Calculated properties

DFT-PBEsol gives CsRbKIrBr6 [#216] a calculated band gap of 1.5 eV.
vdW-DF3-opt1 gives Pt3InSb (platinum indium antimonide) [#187] (at the lattice parameters of Ni3InSb) a N(E) within ~0.2 eV of EF of 0.329 states/eV per atom.
Stillinger-Weber (force field) predicts that Hg3Zn5S5Se3 [#156] (+2.4% (0001) biaxial strain, out-of-plane dimension fixed) has a wavenumber of the lowest-lying optical phonon at the Brillouin zone centre (negative if imaginary) of 19.34 1/cm.
DFT (r2SCAN) gives InGa4AlP6 (indium gallium aluminum phosphide) [#156] a wavenumber of the lowest-lying optical phonon at the Brillouin zone centre (negative if imaginary) of 46.03 1/cm, an ε∞ (isotropic average) of 9.069 and a mean long-wavelength refractive index of 3.011.
hybrid DFT (HSE06) gives ScIn2Ga2N5 (scandium indium gallium nitride) [#44] a calculated lowest direct band-gap energy E_dir of 1.980 eV and a hole effective mass (harmonic mean over directions) of 0.680 mₑ.
DFT-PBEsol predicts that WSi (tungsten silicide) [#129] (-1% uniaxial strain parallel to [100]) has a wavenumber of the lowest-lying optical phonon at the Brillouin zone centre (negative if imaginary) of 171.7 1/cm.
PET-OMat-S (machine-learned potential) gives the Pd-Ag-Ga compound Pd2AgGa [#123] a B0 of 122 GPa.
SCAN0 gives Rb2TiCl4Br2 [#139] ((001)-plane biaxial strain: +2.4%) a volume of 29 Å³ per atom.
vdW-DF-cx gives Si2GeSn [P3m1] (remark: doubtful: it includes the strain energy of another functional's geometry) a formation energy per atom of 0.1 eV atom⁻¹.
PBEsol+SOC gives ScSnTe (scandium tin telluride) [#129] (4 GPa) a N(E) within ~0.2 eV of EF of 0.493 states/eV per atom.
vdW-DF-cx gives the Mg-La-Pt-Au compound MgLaPtAu [#160] a formation energy per atom of -0.8 eV atom⁻¹.
hybrid DFT (HSE06) gives the Ba-Pt-Au-In compound BaPtAuIn [#160] (remark: doubtful: it includes the strain energy of another functional's geometry) a formation energy per atom of -0.7 eV atom⁻¹.